First-principles data

| Compound | Symmetry | System | Functional | Cell volume per atom [A^3/atom] |
|---|---|---|---|---|
| Ga2GeO5 | Pnnm, orthorhombic | - | r2SCAN | 12.3 |
| Co2MnGe | Fm-3m, cubic | - | r2SCAN | 11.5 |
| Ce0.743Zr0.257O2 | Fm-3m, cubic | chemically disordered alloy | r2SCAN | 12.9 |
| Sr4Hf0.286Ti2.714O10 | I4/mmm | random alloy | r2SCAN | 12.8 |